Computed values

| compound | symmetry | functional | remark | total magnetic moment per atom [μB/atom] |
|---|---|---|---|---|
| Sr2CoSe4 | P21/c, No. 14 | r²SCAN | - | 0.00 |
| Th4NiC2N2 | I4/mmm, No. 139 | r²SCAN | - | 0.00 |
| NbMoO2 | Pm, No. 6 | r²SCAN | the magnetic order is undecided | 0.07 |
| Cr(CO2)(C2O4) | Cmcm, No. 63 | r²SCAN+U+rVV10 | - | 0.00 |